DFT results

InGaZnO4 in the amorphous state, In atom (bonded to 5 O; 2.22 Å from the defect) at an O vacancy (charge +2; the missing O was bonded to 1 In and 3 Zn; nearest metals Zn at 2.0 Å, In at 2.2 Å, Zn at 2.4 Å, Zn at 2.7 Å and Zn at 3.3 Å)
functional: r2SCAN meta-GGA
remark: not checked against measurements; a learned potential made the glass; includes a lasting rearrangement of the glass; without the cell's charged background, about 0.2 eV higher per unit of positive charge; with the core hole its sign may differ
In 1s binding energy shift without final-state effects, relative to the In average in the defect-free film: 0.22 eV
defect-induced initial-state shift in the In 1s binding energy of the same atom: 0.30 eV